First-principles data

Bi₄Ca₄O₈IBrCl₂ [Cm] by optB88-vdW (remark: doubtful: it includes the strain energy of another functional's geometry) -> ΔE_mix vs. Cm Ca₄Bi₄O₈IBr₃ and Cm Ca₄Bi₄O₈ICl₃ 1.970 meV/atom